When Mg2Hg2Se3Te (P3m1) (biaxially strained by +1% in the (0001) plane) is calculated with DFT (r2SCAN), the mean atomic volume is 30.0 Å³/atom.